{"formula": "tetragonal Li2BaZrO4", "sg": "I-42m, No. 121", "xc": "DFT (PBEsol)", "lowest optical phonon at the zone centre (negative if imaginary) [cm⁻¹]": 141.5, "mean electronic relative permittivity": 3.816, "long-wavelength refractive index (mean over directions)": 1.954, "birefringence (extraordinary less ordinary index)": 0.048}